DFT results

| compound | symmetry | method | result |
|---|---|---|---|
| K2FeSe2O6 | R-3m | GGA-PBEsol | G_VRH 23.38 GPa; Hill-averaged Young's modulus 61.71 GPa; second-order elastic constant C11 122.6 GPa; second-order elastic constant C12 48.48 GPa; second-order elastic constant C13 26.40 GPa; second-order elastic constant C33 82.39 GPa |
| IrCo₂Pd₂ | P4/n | MACE-MPA-0 (machine-learned potential) | G_VRH 87.93 GPa; Hill-averaged Young's modulus 230.2 GPa; second-order elastic constant C11 305.4 GPa; second-order elastic constant C12 136.5 GPa; second-order elastic constant C13 164.7 GPa; second-order elastic constant C33 264.6 GPa |
| Au3PSe4 | Pmn21 | PET-OMAD-S (machine-learned potential) | G_VRH 11.48 GPa; Hill-averaged Young's modulus 31.54 GPa; ν_H 0.373; polycrystalline longitudinal sound velocity 2.607 km s⁻¹; v_t (polycrystal) 1.172 km s⁻¹; Debye temperature from elastic constants 137.8 K |
| SrZnSi | Pnma | MACE-MPA-0 (machine-learned potential) | G_VRH 28.06 GPa; Hill-averaged Young's modulus 70.96 GPa; ν_H 0.265; polycrystalline longitudinal sound velocity 4.426 km s⁻¹; v_t (polycrystal) 2.504 km s⁻¹; Debye temperature from elastic constants 294.1 K |
| CrCo₃ | Pm3̄m | MACE-MPA-0 (machine-learned potential) | G_VRH 122.6 GPa; Hill-averaged Young's modulus 304.9 GPa; second-order elastic constant C11 310.7 GPa; second-order elastic constant C12 141.6 GPa; second-order elastic constant C44 157.3 GPa; ν_H 0.243 |
| AuSnSb | P2₁3 | PET-MAD-S 1.6 (machine-learned potential) | G_VRH 25.93 GPa; Hill-averaged Young's modulus 70.66 GPa; second-order elastic constant C11 123.3 GPa; second-order elastic constant C12 66.97 GPa; second-order elastic constant C44 24.52 GPa; ν_H 0.363 |
| CaGeSe2 | Fd-3m | PET-OMat-S (machine-learned potential) | G_VRH 33.56 GPa; Hill-averaged Young's modulus 83.04 GPa; second-order elastic constant C11 123.6 GPa; second-order elastic constant C12 17.19 GPa; second-order elastic constant C44 24.44 GPa; ν_H 0.237 |
| Ca₆SnSiO₂ | P4/mmm | GGA-PBEsol | G_VRH 51.22 GPa; Hill-averaged Young's modulus 120.7 GPa; second-order elastic constant C11 132.7 GPa; second-order elastic constant C12 24.82 GPa; second-order elastic constant C13 29.89 GPa; second-order elastic constant C33 128.2 GPa |
| C₂₆H₈I₂F₁₄N₂O₄ | P1̄ | rVV10 | G_VRH 4.92 GPa; Hill-averaged Young's modulus 13.20 GPa; ν_H 0.342 |
| Ca2TaPt4Si3 | P-4m2 | PET-OMat-S (machine-learned potential) | G_VRH 31.42 GPa; Hill-averaged Young's modulus 87.31 GPa; second-order elastic constant C11 164.5 GPa; second-order elastic constant C12 91.16 GPa; second-order elastic constant C13 127.2 GPa; second-order elastic constant C33 194.6 GPa |
| Au₄Ag₃ | Immm | SevenNet-l3i5 (machine-learned potential) | G_VRH 18.17 GPa; Hill-averaged Young's modulus 51.82 GPa; ν_H 0.426; polycrystalline longitudinal sound velocity 3.107 km s⁻¹; v_t (polycrystal) 1.116 km s⁻¹; Debye temperature from elastic constants 143.8 K |
| RbHg₄Bi₃ | P4/mmm | SevenNet-l3i5 (machine-learned potential) | G_VRH 4.97 GPa; Hill-averaged Young's modulus 14.06 GPa; second-order elastic constant C11 37.05 GPa; second-order elastic constant C12 25.00 GPa; second-order elastic constant C13 23.88 GPa; second-order elastic constant C33 31.08 GPa |
| Hf₅CrMn₆ | Immm | MACE-MPA-0 (machine-learned potential) | G_VRH 66.92 GPa; Hill-averaged Young's modulus 170.5 GPa; ν_H 0.274; polycrystalline longitudinal sound velocity 4.285 km s⁻¹; v_t (polycrystal) 2.392 km s⁻¹; Debye temperature from elastic constants 321.0 K |
| CdZr₃C₂ | P6₃/mmc | PET-OMat-S (machine-learned potential) | G_VRH 67.47 GPa; Hill-averaged Young's modulus 169.9 GPa; second-order elastic constant C11 257.6 GPa; second-order elastic constant C12 72.71 GPa; second-order elastic constant C13 55.40 GPa; second-order elastic constant C33 191.4 GPa |
| Mg₅VO₆ | C2/m | GGA-PBEsol | G_VRH 120.4 GPa; Hill-averaged Young's modulus 291.5 GPa; maximum site-projected spin moment 2.540 μB; ν_H 0.210; polycrystalline longitudinal sound velocity 9.116 km s⁻¹; v_t (polycrystal) 5.521 km s⁻¹ |
| Ni₅PbSi | P4/mmm | SevenNet-l3i5 (machine-learned potential) | G_VRH 37.78 GPa; Hill-averaged Young's modulus 104.1 GPa; second-order elastic constant C11 201.9 GPa; second-order elastic constant C12 113.8 GPa; second-order elastic constant C13 121.6 GPa; second-order elastic constant C33 161.2 GPa |